Calculated properties

When the (201) facet of tetragonal Mn₂NiBe (#129) is calculated with r2SCAN, the work function is 4.41 eV.